DFT results

Task: estimate the r2SCAN meta-GGA result for a dilute V solute in RuB (space group P-6m2).
Answer: solution energy of V on the Ru site 0.29 eV, ΔH_sol(V on Ru site) at saturation 1.76 eV and volume change per V atom substituting for Ru 0.7 Å^3